Calculations on a defect pair of O-site S and Hf-site Zr in monoclinic HfO2 (space group P21/c, no. 14) (charge -1, spin 1/2, on the O site with 3 Hf at a mean 2.08 Å, about C1 symmetry, nucleus: Hf with 7 O at 2.05 to 2.27 Å, 3.16 Å from the atom with the most spin) with r2SCAN on HSE06 geometries (remark: hardly checked against measurements for such a metal; the isotropic part lacks core polarization) yield an isotropic hyperfine coupling constant of ¹⁷⁷Hf of -21.4 MHz and a dipolar ¹⁷⁷Hf hyperfine coupling constant T (A∥ = a_iso + 2T) of 3.43 MHz.